Computed values

In3PAs2 [Pm], iron-for-indium substitution (site 3 of 6), Fe doping level: 4.17% by HSE06 hybrid DFT → net spin moment of the cell 3 μB, largest spin moment on one atom 3.343 μB
chalcopyrite zinc silicon diphosphide, scandium-for-zinc substitution, substitution level 1/8 by BEEF-vdW (remark: doubtful: the moment doesn't fit the electron count, so bands are partly filled on this k-mesh) → net spin moment of the cell 0.700 μB, largest spin moment on one atom 0.256 μB
K2Cr3O10 [P21/c], neutral O vacancy (site 4 of 10), 60-atom cell by r2SCAN meta-GGA → net spin moment of the cell 2 μB, largest spin moment on one atom 0.820 μB
La3ScO6 [Amm2], chlorine-for-oxygen substitution (next to 2 Sc), substitution level 1/18 by SCAN+rVV10 → net spin moment of the cell 1 μB, largest spin moment on one atom 0.209 μB
CsMgBr3 [P63/mmc], neutral Br interstitial, 30-atom cell by r2SCAN meta-GGA → net spin moment of the cell 1 μB, largest spin moment on one atom 0.366 μB
HgMnO3 [R-3], neutral missing oxygen atom, calculated in a cell of 40 atoms by LDA+U → net spin moment of the cell 0.000 μB, largest spin moment on one atom 3.025 μB
Cs4HBr3 [Cmmm], neutral missing bromine atom (site 1 of 2), calculated in a cell of 32 atoms by r2SCAN+D3(BJ)-ATM → net spin moment of the cell 1 μB, largest spin moment on one atom 0.017 μB
β-osmium tetraphosphide, sulfur-for-phosphorus substitution (site 4 of 6), substitution level 1/36 by DFT (PBEsol) (remark: doubtful: the cell isn't fully relaxed) → net spin moment of the cell 1 μB, largest spin moment on one atom 0.229 μB
FeCr2O4 [Cmcm], neutral O vacancy (next to 3 Cr and 2 Fe), 42-atom cell by HSE06 hybrid DFT → net spin moment of the cell 0.000 μB, largest spin moment on one atom 3.539 μB
bismuth oxyselenide (Bi2O2Se) [I4/mmm], cobalt-for-bismuth substitution, substitution level 1/10 by mBEEF → net spin moment of the cell 2 μB, largest spin moment on one atom 1.690 μB
CsMnBiCl6 [P312], neutral bismuth self-interstitial, calculated in a cell of 27 atoms by DFT (PBEsol) → net spin moment of the cell 14 μB, largest spin moment on one atom 4.410 μB
cupric selenate (CuSeO4) [C2/c], tantalum-for-selenium substitution, substitution level 1/6 by DD-r2SCANH → net spin moment of the cell 5 μB, largest spin moment on one atom 0.805 μB